First-principles data

pristine Mo(110) compared with an amorphous Si₃N₄ surface carrying 4.3 NH₂ and 4.3 NH groups per nm², initial uptake of bis(acetylacetonato)dioxomolybdenum after the inhibitor acetylacetone (enol) (100 Pa; a layer with a one-molecule gap in each cell wherever it stays), precursor at 10 Pa by transition-state theory on optB88-vdW//r2SCAN+rVV10 (no better than guessing on published processes) (remark: r2SCAN+rVV10 missed its lab check on sticking probabilities; first steps on ideal surfaces, not a film's selectivity; one patch of a glass that a learned potential made; the slab has a lower form; this approach missed its lab check on selectivity; uptake on Mo(110) may be too high; uptake on Si3N4 may be too low) -> lg of the substrate-to-substrate uptake rate ratio, Mo(110) divided by Si₃N₄, T = 250 °C 14.0, lg of the substrate-to-substrate uptake rate ratio, Mo(110) divided by Si₃N₄, T = 350 °C 12.8